Computed values

PBEsol on HSE06 geometries predicts that Ti on Hf's site next to interstitial O in monoclinic HfO2 [P21/c] (charge +1, spin 1/2, about C1 symmetry, nucleus: O with 1 O at 1.36 Å and 3 Hf at 2.17 to 2.75 Å, part of the defect and with the most spin) has a ¹⁷O isotropic hyperfine coupling constant of -21.4 MHz, a uniaxial hyperfine constant b of the oxygen-17 nucleus (A∥ = a + 2b) of -82.2 MHz and a spin density integrated over the atom's Voronoi cell of 0.450 electrons.